Calculated properties

r2SCAN+rVV10 predicts that Fm-3m Au(111) on P4/mmm NbRu(101) has a work of separation W<sub>sep</sub> of 3.31 J/m², a minimum distance across the interface d<sub>min</sub> of 2.71 Å and an interfacial contact potential of 0.862 eV.

r2SCAN+rVV10 predicts that Ta(110) deposited on SrV<sub>2</sub>O<sub>6</sub>(100) (remark: this method failed a lab check: work of separation) has a work of separation W<sub>sep</sub> of 2.14 J/m².

r2SCAN+rVV10 predicts that cubic GeTe(110) deposited on tetragonal BaTiO<sub>3</sub>(100) has a work of separation W<sub>sep</sub> of 0.724 J/m², a minimum distance across the interface d<sub>min</sub> of 1.90 Å and a dipole-induced potential shift at the interface of 0.443 eV.

HSE06 with spin–orbit coupling gives the MgSe/ZnSe<sub>0.5625</sub>Te<sub>0.4375</sub> interface on ZnSe<sub>0.375</sub>Te<sub>0.625</sub>(001) a conduction-band edge of ZnSe<sub>0.5625</sub>Te<sub>0.4375</sub> above that of MgSe of -0.241 eV, a valence-band edge of MgSe above that of ZnSe<sub>0.5625</sub>Te<sub>0.4375</sub> of -1.43 eV, a computed energy gap of MgSe of 3.52 eV and a computed energy gap of ZnSe<sub>0.5625</sub>Te<sub>0.4375</sub> of 1.85 eV.

r2SCAN+rVV10 with HSE06 band edges predicts that orthorhombic perovskite BaTiO<sub>3</sub>(010) on top of cubic ZnS(100) has a valence-band edge of BaTiO<sub>3</sub> above that of ZnS of -1.10 eV and a conduction-band edge of BaTiO<sub>3</sub> above that of ZnS of -0.986 eV.

r2SCAN+rVV10 predicts that an Au(111)/bismite-type Bi<sub>2</sub>O<sub>3</sub>(010) stack has an interlayer distance at the interface of 2.37 Å.

r2SCAN+rVV10 with HSE06 band edges predicts that ScVO<sub>4</sub>(100) on top of LuVO<sub>4</sub>(100) has a valence-band edge of ScVO<sub>4</sub> above that of LuVO<sub>4</sub> of 0.154 eV and a conduction-band edge of ScVO<sub>4</sub> above that of LuVO<sub>4</sub> of -0.128 eV.

r2SCAN with HSE06 band edges gives AlAs(110) covered by Er (remark: this method failed a lab check: a barrier's change between two contacts on one III–V crystal; this method failed a lab check: a barrier's change between two nitrides or other such compounds on Si or Ge; 4f levels left out) an E<sub>c</sub> − E<sub>F</sub> at the interface of 0.427 eV and an E<sub>F</sub> − E<sub>v</sub> at the interface of 1.57 eV.

DFT-r2SCAN gives orthorhombic perovskite yttrium orthoscandate a r2SCAN electronic dielectric constant of 4.35.

r2SCAN+rVV10 with HSE06 band edges gives a film of Ti<sub>2</sub>InN(0001) on BaS<sub>3</sub>(100) (remark: this method failed a lab check: a barrier's change between two metals on one substrate) an E<sub>c</sub> − E<sub>F</sub> at the interface of 2.08 eV and an E<sub>F</sub> − E<sub>v</sub> at the interface of 0.370 eV.

r2SCAN+rVV10 with HSE06 band edges gives RbGeI<sub>3</sub>(100) on top of SrS(100) a valence-band edge of RbGeI<sub>3</sub> above that of SrS of 1.99 eV and a conduction-band edge of RbGeI<sub>3</sub> above that of SrS of -1.06 eV.

r2SCAN+rVV10 with HSE06 band edges predicts that WS<sub>2</sub>(0001) on top of rhombohedral Al<sub>2</sub>O<sub>3</sub>(0001) has a valence-band edge of WS<sub>2</sub> above that of Al<sub>2</sub>O<sub>3</sub> of 1.65 eV and a conduction-band edge of WS<sub>2</sub> above that of Al<sub>2</sub>O<sub>3</sub> of -5.05 eV.

DFT-r2SCAN gives VAs2 (space group C2/m) a mass density of 6.94 g/cm³, an energy above the convex hull of competing phases of 8 meV per atom, an energy of cohesion of 3.89 eV/atom and a density of states at the Fermi level of 0.13 per eV per atom.

r2SCAN+rVV10 with HSE06 band edges predicts that Xe(100) on top of CuPN<sub>2</sub>(101) has a valence-band edge of Xe above that of CuPN<sub>2</sub> of -2.66 eV and a conduction-band edge of Xe above that of CuPN<sub>2</sub> of 1.02 eV.

r2SCAN+rVV10 predicts that Ir(111) on Sr-ended SrHfO3(101) (orthorhombic perovskite structure) (remark: this method failed a lab check: a work of adhesion's change between two substrates) has a work of separation W<sub>sep</sub> of 1.02 J/m², a work of adhesion (limited to the metal's work of cohesion) of 1.02 J/m² and a contact angle of 130 deg.

r2SCAN+rVV10 with HSE06 band edges predicts that BaAgP(10-10) on top of BaS(100) has a valence-band edge of BaAgP above that of BaS of 2.08 eV and a conduction-band edge of BaAgP above that of BaS of -0.248 eV.